{"formula": "rhombohedral CdHg3ZnS5", "sg": "R3m, No. 160", "case": "external pressure of 1 GPa", "xc": "BEEF-vdW", "volume [Å³/atom]": 25.5}
{"formula": "rhombohedral LaCoCu2", "sg": "R3m, No. 160", "xc": "r2SCAN", "remark": "without LO-TO splitting", "highest zone-center phonon [cm-1]": 245}
{"formula": "3C-silicon carbide", "sg": "F-43m, No. 216", "case": "under biaxial strain of +0.5% in the (110) plane", "xc": "AM05", "energy relative to the unstrained cell [meV/atom]": 0.870, "mean in-plane stress, positive in tension [GPa]": 2.764}
{"formula": "CsCo2P2", "sg": "I4/mmm", "case": "+0.8% uniaxial strain along [001]", "xc": "r2SCAN", "density of states within about 0.2 eV of the Fermi level [states/eV per atom]": 0.433, "energy relative to the unstrained cell [meV/atom]": 0.276, "uniaxial stress, positive in tension [GPa]": 0.620}
{"formula": "tetragonal SrMgPtGe2", "sg": "I-4m2, No. 119", "xc": "PET-OMat-S (machine-learned potential)", "remark": "without LO-TO splitting", "highest zone-center phonon [cm-1]": 277}
{"formula": "rhombohedral Ba2LaRuO6", "sg": "R-3, No. 148", "case": "+2% axial strain in the [0001] direction", "xc": "HSE06", "remark": "not the ground state", "lowest optical phonon at the zone centre (negative if imaginary) [cm⁻¹]": -37.09}
{"formula": "CaY2InC", "sg": "P4/mmm", "xc": "PBEsol", "resistivity at 300 K [μΩ cm]": 144.7}
{"formula": "FeAsSiO", "sg": "P4mm", "xc": "PBEsol", "remark": "not the ground state", "volume [Å³/atom]": 16.3}
{"formula": "orthorhombic indium(III) phosphate (InPO4)", "sg": "Cmmm, No. 65", "case": "+3.6% [010]/[100] shear strain", "xc": "PBEsol", "remark": "doubtful: two programs disagree under PBEsol", "lowest optical phonon at the zone centre (negative if imaginary) [cm⁻¹]": -52.64}
{"formula": "hexagonal SrSn5", "sg": "P6/mmm, No. 191", "xc": "mBEEF", "density of states within about 0.2 eV of the Fermi level [states/eV per atom]": 0.468}
{"formula": "trigonal RaBi2O6", "sg": "P-31m, No. 162", "xc": "r2SCAN", "electron effective mass [m_e]": 0.41}
{"formula": "Sc2InAlN4", "sg": "P4mm", "xc": "r2SCAN", "remark": "doubtful", "hole mass (harmonic mean over directions) [m_e]": 0.615}